α-Li2O (biaxially strained by +1.2% in the (110) plane) was studied in PBE+D3, where its energy difference ΔE with respect to the unstrained lattice equals 1.567 meV atom⁻¹ and its average in-plane stress (tensile positive) equals 2.146 GPa.
Within PET-MAD-S 1.6 (machine-learned potential), CuRu2P2I2 in F-43m (under uniaxial strain of +1% in the [111] direction, other dimensions fixed) is found to have an energy difference ΔE with respect to the unstrained lattice of 0.782 meV atom⁻¹ and a uniaxial stress (tension positive) of 1.140 GPa.
zinc-blende CdTe (biaxially strained by -0.75% in the (001) plane) was studied in PET-OMAD-S (machine-learned potential), where its energy difference ΔE with respect to the unstrained lattice equals 0.494 meV atom⁻¹ and its average in-plane stress (tensile positive) equals -0.302 GPa.
CsTlBrF2 in Imm2 (uniaxially strained by +2% along [001]) was studied in DFT (LDA), where its energy difference ΔE with respect to the unstrained lattice equals 0.543 meV atom⁻¹ and its uniaxial stress (tension positive) equals 0.369 GPa.
Within PET-MAD-S 1.6 (machine-learned potential), MnP-type NiGe (+3% biaxial strain in (001), no Poisson relaxation) is found to have an energy difference ΔE with respect to the unstrained lattice of 22.59 meV atom⁻¹ and an average in-plane stress (tensile positive) of 8.474 GPa.
TiVCN in P4/mmm (+3% uniaxial strain along [001], other dimensions held) was studied in DFT-PBEsol (remark: doubtful), where its energy difference ΔE with respect to the unstrained lattice equals 16.74 meV atom⁻¹.
Within PET-OMat-S (machine-learned potential), HfMn6Sn6 in P6/mmm (uniaxially strained by +1.5% along [0001]) is found to have an energy difference ΔE with respect to the unstrained lattice of 2.289 meV atom⁻¹ and a uniaxial stress (tension positive) of 2.722 GPa.
Ti2MoFe in P2/m (uniaxially strained by +1% along [001]) was studied in EAM (force field), where its energy difference ΔE with respect to the unstrained lattice equals 0.654 meV atom⁻¹ and its uniaxial stress (tension positive) equals 1.321 GPa.